First-principles data

According to SCAN, ZnAl2Te4 (zinc aluminum telluride) (Fd-3m) (remark: doubtful: it includes the strain energy of another functional's geometry) has a relative energy E_rel (reference: P-42m structure) of 71.03 meV atom⁻¹.
According to LDA, ZnAl2Se4 (I-42m) has a relative energy E_rel (reference: P-42m structure) of -0.37 meV atom⁻¹.